At the r2SCANh level, Cu2Al2Se3S [C2, No. 5] (species: Se, start: crystal) shows a reaction energy ΔE_rxn for decomposition releasing Se(s) of 1.23 eV per Se atom and a first-stage gravimetric selenium release capacity of 31.3 %.
At the DFT (r2SCAN) level, defect chalcopyrite HgGa2Se4 shows a reaction energy ΔE_rxn for decomposition releasing Se(s) of 0.74 eV per Se atom and a first-stage gravimetric selenium release capacity of 13.8 %.
According to HSEsol, Zn3TeSe2 [Cc, No. 9] (remark: the crystal is unstable) has a reaction energy ΔE_rxn for decomposition releasing Se(s) of 1.682 eV per Se atom.
According to DFT (r2SCAN), SrGa2Se4 [Cccm, No. 66] (remark: the crystal is unstable) has a reaction energy ΔE_rxn for decomposition releasing Se(s) of 1.13 eV per Se atom.
According to r2SCAN+rVV10, TlLaSe2 [R-3m, No. 166] has a reaction energy ΔE_rxn for decomposition releasing Se(s) of 1.31 eV per Se atom.
According to DFT (r2SCAN), defect chalcopyrite CdGa2Se4 has a reaction energy ΔE_rxn for decomposition releasing Se(s) of 0.95 eV per Se atom and a first-stage gravimetric selenium release capacity of 13.9 %.
At the DFT (r2SCAN) level, Cu3ScSe3 [R-3] (remark: the crystal is unstable) shows a reaction energy ΔE_rxn for decomposition releasing Se(s) of 0.31 eV per Se atom.